We ran DFT-HSE06 on an As$_{Pb}$ center (9-fold site) in hexagonal Th$_{5}$Pb$_{4}$ (P6$_{3}$/mcm) (1 of 16 replaced) and found that its energy of substitution is -1.10 eV. We ran DFT (LDA) on Ti substituting for Ca (20-fold site) in CaNi2Ga (C2/m) (1 in 9) and found that its DOS within ~0.4 eV of E$_{F}$ is 0.644 states/eV per atom, its net spin magnetic moment per cell is 0.000 μB and its largest local magnetic moment (spin contribution) is 0.000 μB.